Calculations on rocksalt SrO (+3% biaxial strain in the (110) plane) with TASK yield a hole mass (harmonic mean over directions) of 1.096 m_e.

With rVV10, we obtain for C₁₄H₁₆N₂S₆ [#2] (at 4 GPa) (remark: doubtful) a hole mass (harmonic mean over directions) of 1.103 m_e.

Calculations on BaLi₄As₂ [#166] (on the lattice of BaLi4Sb2) with DFT (PBEsol) yield a hole mass (harmonic mean over directions) of 0.301 m_e.

Calculations on C₇H₆ClNO₂ [#2] (at 4.5 GPa) with DFT-LDA yield a hole mass (harmonic mean over directions) of 2.078 m_e.

Calculations on Be₄CdTe₅ [#119] with DFT (PBEsol) yield a hole mass (harmonic mean over directions) of 0.312 m_e, a shear modulus (Hill average) of 31.32 GPa, a Young's modulus (Hill average) of 79.17 GPa, an elastic constant C11 of 102.7 GPa and an elastic constant C12 of 21.52 GPa.

With r2SCAN meta-GGA, we obtain for Ca₄Mg₂As₂BiSb [#8] (+1% uniaxial strain along [001], other dimensions held) a hole mass (harmonic mean over directions) of 0.462 m_e.

Calculations on Zr₂N₂O [#139] (+3% biaxial strain in the (100) plane, other dimensions held) with DFT (PBEsol) (remark: doubtful) yield a hole mass (harmonic mean over directions) of 0.768 m_e.

With DFT (PBEsol), we obtain for Tl₂CdSiS₄ [#121] (on the lattice of Tl2CdGeS4) a hole mass (harmonic mean over directions) of 0.725 m_e, a shear modulus (Hill average) of 11.96 GPa, a Young's modulus (Hill average) of 31.96 GPa, an elastic constant C11 of 50.44 GPa and an elastic constant C12 of 19.29 GPa.